Ca3Pd4Si4 in I-43m | DFT (r2SCAN) | mean atoms-in-molecules (AIM) basin volume for Ca 14.4 Å^3 | mean atoms-in-molecules (AIM) basin volume for Pd 23.1 Å^3 | mean atoms-in-molecules (AIM) basin volume for Si 19.6 Å^3
Gd(SeO4)Cl in C2/m | DFT (r2SCAN) | mean atoms-in-molecules (AIM) basin volume for Gd 14.5 Å^3 | mean atoms-in-molecules (AIM) basin volume for Se 8.2 Å^3 | mean atoms-in-molecules (AIM) basin volume for Cl 29.2 Å^3 | mean atoms-in-molecules (AIM) basin volume for O 15.6 Å^3
tetragonal ScHfRh$_2$ in P4/mmm | DFT (r2SCAN) | mean atoms-in-molecules (AIM) basin volume for Sc 10.4 Å^3 | mean atoms-in-molecules (AIM) basin volume for Hf 12.9 Å^3 | mean atoms-in-molecules (AIM) basin volume for Rh 22.3 Å^3
Ca2AgZnN in P21/m | DFT (r2SCAN) | mean atoms-in-molecules (AIM) basin volume for Ca 14.3 Å^3 | mean atoms-in-molecules (AIM) basin volume for Ag 36.0 Å^3 | mean atoms-in-molecules (AIM) basin volume for Zn 16.5 Å^3 | mean atoms-in-molecules (AIM) basin volume for N 17.7 Å^3
B8O in C2/m | DFT (r2SCAN) | mean atoms-in-molecules (AIM) basin volume for B 6.9 Å^3 | mean atoms-in-molecules (AIM) basin volume for O 11.2 Å^3
hexagonal Zr$_2$Si in P$\bar{6}$2m | DFT (r2SCAN) | mean atoms-in-molecules (AIM) basin volume for Zr 17.2 Å^3 | mean atoms-in-molecules (AIM) basin volume for Si 25.1 Å^3
monoclinic LiAgInF$_5$ in C2/c | DFT (r2SCAN) | mean atoms-in-molecules (AIM) basin volume for Li 3.0 Å^3 | mean atoms-in-molecules (AIM) basin volume for Ag 21.1 Å^3 | mean atoms-in-molecules (AIM) basin volume for In 11.0 Å^3 | mean atoms-in-molecules (AIM) basin volume for F 15.7 Å^3
monoclinic RbCdNiCl$_6$ in C2 | r2SCAN+U+rVV10 | mean atoms-in-molecules (AIM) basin volume for Rb 28.6 Å^3 | mean atoms-in-molecules (AIM) basin volume for Cd 16.0 Å^3 | mean atoms-in-molecules (AIM) basin volume for Ni 9.3 Å^3 | mean atoms-in-molecules (AIM) basin volume for Cl 30.5 Å^3
tetragonal Ba$_4$Bi$_3$O$_{10}$ in I4/mmm | DFT (r2SCAN) | mean atoms-in-molecules (AIM) basin volume for Ba 25.0 Å^3 | mean atoms-in-molecules (AIM) basin volume for Bi 14.1 Å^3 | mean atoms-in-molecules (AIM) basin volume for O 15.4 Å^3
rhombohedral Cs$_2$BaZn$_3$F$_{12}$ in R$\bar{3}$m | DFT (r2SCAN) | mean atoms-in-molecules (AIM) basin volume for Cs 35.2 Å^3 | mean atoms-in-molecules (AIM) basin volume for Ba 23.1 Å^3 | mean atoms-in-molecules (AIM) basin volume for Zn 7.6 Å^3 | mean atoms-in-molecules (AIM) basin volume for F 14.9 Å^3
orthorhombic RbLaZnTe$_3$ in Cmcm | r2SCAN+rVV10 | mean atoms-in-molecules (AIM) basin volume for Rb 29.6 Å^3 | mean atoms-in-molecules (AIM) basin volume for La 23.1 Å^3 | mean atoms-in-molecules (AIM) basin volume for Zn 17.2 Å^3 | mean atoms-in-molecules (AIM) basin volume for Te 49.2 Å^3
rhombohedral ZrTi$_4$N$_2$ in R$\bar{3}$m | DFT (r2SCAN) | mean atoms-in-molecules (AIM) basin volume for Zr 23.0 Å^3 | mean atoms-in-molecules (AIM) basin volume for Ti 12.8 Å^3 | mean atoms-in-molecules (AIM) basin volume for N 11.6 Å^3
CaCuZn2 in Cmcm | DFT (r2SCAN) | mean atoms-in-molecules (AIM) basin volume for Ca 14.5 Å^3 | mean atoms-in-molecules (AIM) basin volume for Cu 17.8 Å^3 | mean atoms-in-molecules (AIM) basin volume for Zn 20.7 Å^3
monoclinic C$_7$H$_7$CuINO$_2$ in P2$_1$/c | r2SCAN+rVV10 | mean atoms-in-molecules (AIM) basin volume for N 13.0 Å^3 | mean atoms-in-molecules (AIM) basin volume for H 5.7 Å^3 | mean atoms-in-molecules (AIM) basin volume for Cu 14.3 Å^3 | mean atoms-in-molecules (AIM) basin volume for C 9.3 Å^3 | mean atoms-in-molecules (AIM) basin volume for O 18.0 Å^3 | mean atoms-in-molecules (AIM) basin volume for I 41.7 Å^3
YGaAl in C2/m | DFT (r2SCAN) | mean atoms-in-molecules (AIM) basin volume for Y 16.8 Å^3 | mean atoms-in-molecules (AIM) basin volume for Ga 27.0 Å^3 | mean atoms-in-molecules (AIM) basin volume for Al 17.7 Å^3
monoclinic Ba$_3$Pd$_4$Ag$_2$ in C2/m | DFT (r2SCAN) | mean atoms-in-molecules (AIM) basin volume for Ba 28.0 Å^3 | mean atoms-in-molecules (AIM) basin volume for Pd 24.8 Å^3 | mean atoms-in-molecules (AIM) basin volume for Ag 25.0 Å^3